Computed values

With HSE06, we obtain for Ge$_4$Sn$_2$S$_4$TeSe in No. 8 a ΔH$_{mix}$ relative to Ge$_2$SnS$_2$Se (P3m1) and Ge$_2$SnS$_2$Te (P3m1) of 0.892 meV per atom.